Computed values

Formula; System; Functional; Remark; (+1/0) charge transition level above the VBM of GaN [eV]
oxygen vacancy near the SiO2/GaN(1-100) interface; layer: amorphous SiO2, distance from interface 1: 0.7 Å, bonded atoms: 1 Ga + 1 Si; TASK; "one site in one model; the same calculation in HSE06 missed its lab check"; 0.87
C_Ga near the Si3N4/GaN polar-face interfaces; interface 1 (Si3N4 on Ga-polar GaN(0001)), 0.5 Å into the GaN; TASK; "one site in one model; a metastable level in HSE06; the same calculation in HSE06 missed its lab check"; 2.75